First-principles data

B2GP-PLYP-D3(BJ)//ωB97X-D3(BJ) run on e + TiF(OH)3 → F + Ti(OH)3+ + 2e (dissociative ionization, gas phase) (remark: not checked against measurements) finished: thermodynamic threshold (T = 0 K) = 13.08 eV
CCSD(T)//ωB97X-D3(BJ) run on bond scission in a free ZrCl(NH2)3 molecule to form ZrCl(NH2)2 and NH2 (remark: not checked against measurements) finished: energy required to break the bond at T = 0 K = 4.27 eV